Computed values

MgSc in P4/mmm
functional: LDA
remark: doubtful: the cell and its end members may not have kept one structure
alloy formation energy referenced to the P63/mmc phases of scandium and magnesium: -25.95 meV/atom